* RbPaPuO₆ (Imma): DFT (r2SCAN) ΔEf -2.99 eV atom⁻¹